- 4H-carborundum, B substitutional on Si complexed with a vanadium substitutional on Si, 4H polytype, charge -1, spin 1/2, on the hexagonal site of Si and the quasi-cubic site of Si, about C1 symmetry, nucleus: Si with 4 C at 1.87 to 1.90 Å, 3.2 Å from the atom with the most spin: PBEsol on HSE06 geometries spin density integrated over the atom's Voronoi cell 0.012 electrons
- monoclinic hafnium(IV) oxide (P2₁/c, No. 14), Os substitutional on Hf, charge +2, spin 1, about C1 symmetry, nucleus: Os with 7 O at 1.88 to 2.09 Å, part of the defect and with the most spin: DFT-HSE06 spin density integrated over the atom's Voronoi cell 1.352 electrons, s contribution to the site's PAW-sphere spin magnetisation 0.070 electrons, p-orbital spin population in the atom's PAW sphere 0.014 electrons, d contribution to the site's PAW-sphere spin magnetisation 1.350 electrons, atomic f spin population ρf (PAW sphere) -0.012 electrons